DFT results

vapor-phase ligand metathesis of SiCl(CH3)3 with Zn(C2H5)2 giving Si(CH2CH3)(CH3)3 and Zn(C2H5)Cl / PW6B95-D3(BJ)//ωB97X-D3(BJ) (remark: not checked against measurements) / ΔH‡(298 K) relative to separated reactants on the singlet surface: 118.9 kJ mol⁻¹
gas-phase reaction Ti(tBu)Cl3 → TiHCl3 + Me2C=CH2 / PBE0-D3(BJ) (remark: not checked against measurements; the saddle lies below the separated products) / ΔH^‡(298 K), single step: 136.8 kJ mol⁻¹ / entropy of activation at 298 K and 1 bar (one step): -4 J/(mol K)
formation of SiF3 and HF from SiF4 and a free H atom via gas-phase abstraction / PBE0-D3(BJ)//ωB97X-D3(BJ) (remark: the same calculation in ωB97M-V missed its lab check on activation energies) / activation enthalpy at 298 K relative to the separated reactants on the doublet surface: 164.9 kJ mol⁻¹
gas-phase reaction PH2(tBu) + H2O → PH2(OH) + isobutane / ωB97M(2)//PBE0-D3(BJ) (remark: not checked against measurements; the barrier from the reactants' complex may be much higher) / ΔH‡ (298 K), one step, relative to separated reactants: 304.0 kJ mol⁻¹